Computed values

## C1b MnPtSn
r2SCAN results
magnetization: 0.77 T
magnitude of the spin polarization at the Fermi level: 26 %
FM stabilisation energy against the most favourable competing order: 8 meV per magnetic atom
expt.: saturation moment per atom 1.17 μB (C1b)

## Fe₂₃O₂₅ (space group P1̄)
r²SCAN+U results
remark: the magnetic order is undecided
magnetization: 0.09 T
FM stabilisation energy against the most favourable competing order: -38 meV per magnetic atom

## sarcopside-type Ni₃(PO₄)₂
r²SCAN+U+rVV10 results
magnetization: 0.00 T
FM stabilisation energy against the most favourable competing order: -7 meV per magnetic atom